First-principles data

TASK predicts that O vacancy with 2 added H atoms near the amorphous Al2O3/amorphous InGa3Zn2O8 interface (1.1 Å into the a-InGa3Zn2O8 from interface 1) (remark: one site in one model; the passivant doesn't stay bonded at the defect; includes a wider rearrangement of the stack; the same calculation in HSE06 missed its lab check) has an E_t − E_v (+4/+2), a-InGa3Zn2O8 of 1.64 eV.

ωB97X-D3(BJ) gives gaseous Co(CO)2(NO)(OH2) (name: aquadicarbonyl(nitrosyl)cobalt) a vibrational zero-point energy of 1.299 eV.